Computed values

r²SCAN shifted to the HSE06 gap gives orthorhombic cesium osmium hydride (Cs₃OsH₇) in #42 a refractive index at 589 nm (along a) of 1.91, a refractive index at 589 nm (along b) of 1.95 and a refractive index at 589 nm (along c) of 1.91.

r²SCAN shifted to the HSE06 gap gives monoclinic thallium silver mercury fluoride (Tl₂Ag₂HgF₆) in #12 a refractive index at 589 nm (along b) of 1.95, a refractive index at 589 nm (at 50° from c) of 1.99 and a refractive index at 589 nm (at 23° from a) of 2.19.

r²SCAN+U+rVV10 shifted to the HSE06 gap predicts that Tl2PbCrCl6 in P-1 has a refractive index at 589 nm (at 30° from b) of 2.00, a refractive index at 589 nm (at 24° from a) of 2.02 and a refractive index at 589 nm (at 54° from c) of 2.07.

r²SCAN+rVV10 shifted to the HSE06 gap gives Ca2PCl in C2/c a refractive index at 589 nm (at 16° from a) of 2.48, a refractive index at 589 nm (along b) of 2.54 and a refractive index at 589 nm (at 18° from c) of 2.64.

r²SCAN+rVV10 shifted to the HSE06 gap gives monoclinic Rb₂ThCl₄F₂ in #12 a refractive index at 589 nm (at 48° from c) of 1.62, a refractive index at 589 nm (at 37° from a) of 1.68 and a refractive index at 589 nm (along b) of 1.70.

r²SCAN+rVV10 shifted to the HSE06 gap predicts that BaCaSnSb2 in Cmc21 has a refractive index at 589 nm (along a) of 2.78, a refractive index at 589 nm (along b) of 4.28 and a refractive index at 589 nm (along c) of 4.61.

r²SCAN+rVV10 shifted to the HSE06 gap predicts that tetragonal CmOI in #129 has a refractive index at 589 nm (across c) of 2.30 and a refractive index at 589 nm (along c) of 2.18.

r²SCAN+rVV10 shifted to the HSE06 gap gives BaGaAlS4 in P4/nbm a refractive index at 589 nm (across c) of 2.16 and a refractive index at 589 nm (along c) of 2.25.

r²SCAN+U+rVV10 shifted to the HSE06 gap predicts that triclinic TlMoH₂Br₈ in #2 has a refractive index at 589 nm (at 36° from a) of 1.48, a refractive index at 589 nm (at 43° from b) of 2.35 and a refractive index at 589 nm (at 54° from c) of 3.17.

r²SCAN+U shifted to the HSE06 gap predicts that Ba2GaWO6 in R-3m has a refractive index at 589 nm (across c) of 2.15 and a refractive index at 589 nm (along c) of 2.13.

r²SCAN+U shifted to the HSE06 gap predicts that rhombohedral titanium niobium oxide (TiNb₃O₆) in #148 has a refractive index at 589 nm (across c) of 3.64 and a refractive index at 589 nm (along c) of 3.25.

r²SCAN shifted to the HSE06 gap gives monoclinic magnesium zirconium titanium nitride (Mg₃Zr₂TiN₆) in #12 a refractive index at 589 nm (at 35° from c) of 2.81, a refractive index at 589 nm (at 48° from a) of 3.17 and a refractive index at 589 nm (along b) of 3.19.

r²SCAN shifted to the HSE06 gap gives monoclinic AgTcO₄Br in #12 a refractive index at 589 nm (at 29° from c) of 4.43, a refractive index at 589 nm (at 15° from a) of 2.11 and a refractive index at 589 nm (along b) of 2.29.

r²SCAN+rVV10 shifted to the HSE06 gap predicts that NaGeVS3 in P21/m has a refractive index at 589 nm (along b) of 2.48, a refractive index at 589 nm (perpendicular to the bc plane) of 2.61 and a refractive index at 589 nm (along c) of 3.84.

r²SCAN+rVV10 shifted to the HSE06 gap gives trigonal barium calcium selenide (BaCa₂Se₃) in #164 a refractive index at 589 nm (across c) of 2.36 and a refractive index at 589 nm (along c) of 2.38.

r²SCAN shifted to the HSE06 gap + spin-orbit coupling predicts that monoclinic Tl₅AtCl₄ in #12 has a refractive index at 589 nm (at 52° from a) of 2.61, a refractive index at 589 nm (at 23° from c) of 2.62 and a refractive index at 589 nm (along b) of 2.62.

r²SCAN shifted to the HSE06 gap gives Na3La2TiS6 in C2/m a refractive index at 589 nm (nearly perpendicular to the ab plane) of 2.18, a refractive index at 589 nm (along b) of 2.32 and a refractive index at 589 nm (at 7° from a) of 2.37.

r²SCAN+U shifted to the HSE06 gap predicts that Li4Fe3TeO12 in P2 has a refractive index at 589 nm (at 10° from a) of 2.84, a refractive index at 589 nm (along b) of 3.34 and a refractive index at 589 nm (at 13° from c) of 3.39.

r²SCAN shifted to the HSE06 gap predicts that tetragonal Li₂Ti₂CoIrGe₂ in #115 has a refractive index at 589 nm (across c) of 5.67 and a refractive index at 589 nm (along c) of 5.68.

r²SCAN+rVV10 shifted to the HSE06 gap gives orthorhombic barium strontium mercury antimonide (BaSrHgSb₂) in #36 a refractive index at 589 nm (along a) of 4.62, a refractive index at 589 nm (along b) of 4.31 and a refractive index at 589 nm (along c) of 4.24.

r²SCAN shifted to the HSE06 gap predicts that monoclinic bismuth indium rhodium oxide (Bi₂InRhO₆) in #14 has a refractive index at 589 nm (at 22° from c) of 2.69, a refractive index at 589 nm (along b) of 2.72 and a refractive index at 589 nm (at 11° from a) of 2.90.

r²SCAN shifted to the HSE06 gap gives rhombohedral calcium indium fluoride (CaInF₃) in #160 a refractive index at 589 nm (across c) of 1.83 and a refractive index at 589 nm (along c) of 1.82.

r²SCAN+rVV10 shifted to the HSE06 gap gives triclinic C₁₅H₁₅N₃O₂S in #2 a refractive index at 589 nm (at 47° from a) of 1.61, a refractive index at 589 nm (at 10° from c) of 1.95 and a refractive index at 589 nm (at 42° from b) of 2.45.

r²SCAN+rVV10 shifted to the HSE06 gap gives triclinic CsTaSiS₅ in #2 a refractive index at 589 nm (nearly perpendicular to the ac plane) of 2.57, a refractive index at 589 nm (at 18° from c) of 2.74 and a refractive index at 589 nm (at 17° from a) of 3.59.

r²SCAN+rVV10 shifted to the HSE06 gap predicts that monoclinic CdAsCl in #11 has a refractive index at 589 nm (nearly perpendicular to the bc plane) of 2.77, a refractive index at 589 nm (along b) of 2.85 and a refractive index at 589 nm (at 5° from c) of 2.93.

r²SCAN+U shifted to the HSE06 gap gives rhombohedral Ti₃NbV₂(PO₄)₆ in #146 a refractive index at 589 nm (across c) of 1.62 and a refractive index at 589 nm (along c) of 1.77.

r²SCAN+rVV10 shifted to the HSE06 gap predicts that C8H4BrNO3 in Pna21 has a refractive index at 589 nm (along a) of 1.94, a refractive index at 589 nm (along b) of 1.93 and a refractive index at 589 nm (along c) of 1.93.

r²SCAN+rVV10 shifted to the HSE06 gap gives Rb2Ag2BaCl6 in C2/m a refractive index at 589 nm (at 4° from c) of 1.68, a refractive index at 589 nm (along b) of 1.68 and a refractive index at 589 nm (nearly perpendicular to the bc plane) of 1.74.

r²SCAN+rVV10 shifted to the HSE06 gap gives monoclinic sodium thulium yttrium telluride (Na₂TmYTe₄) in #10 a refractive index at 589 nm (perpendicular to the ab plane) of 2.71, a refractive index at 589 nm (along b) of 3.01 and a refractive index at 589 nm (along a) of 3.01.

r²SCAN+rVV10 shifted to the HSE06 gap gives triclinic rubidium copper thorium chloride (RbCu₂ThCl₈) in #2 a refractive index at 589 nm (at 16° from c) of 1.75, a refractive index at 589 nm (at 36° from b) of 1.78 and a refractive index at 589 nm (at 40° from a) of 1.87.

r²SCAN shifted to the HSE06 gap predicts that triclinic Hf₂ON₂ in #1 has a refractive index at 589 nm (at 41° from c) of 2.55, a refractive index at 589 nm (at 29° from a) of 2.58 and a refractive index at 589 nm (at 53° from c) of 2.60.

r²SCAN+rVV10 shifted to the HSE06 gap predicts that monoclinic C₆H₁₂N₂S₂ in #14 has a refractive index at 589 nm (along b) of 1.74, a refractive index at 589 nm (at 19° from c) of 1.80 and a refractive index at 589 nm (at 14° from a) of 1.87.